First-principles data

At the r2SCAN level, monoclinic Bi4V2O11 [Cm] shows a calculated density of 7.20 g/cm³.

According to r2SCAN, La2RhZn3Ge4 [P-4m2] has a calculated density of 7.43 g/cm³.